DFT results

compound, system, theory, remark, equilibrium trap charge state with E_F at E_v of Si [e], defect charge state with the Fermi level at the Si conduction band edge [e]
interstitial H near the interfaces of the Hf0.5Zr0.5O2/SiO2/Si(001) structure, "upper (001) Si/SiO2 face, interface 1, 1.0 Å into Si, bonded to 2 Si (charge +1) or 1 Si (charge -1)", TASK, one site in one model; shallow levels aren't counted; its depth differs with its charge, 1, -1
interstitial H near the interface of SiO2 on Si(001) (model 2), "0.1 Å into the Si from interface 2, bonded to 2 Si at charge +1, bonded to 1 Si at charge -1", HISS, one site in one model; shallow levels aren't counted, 1, 0.00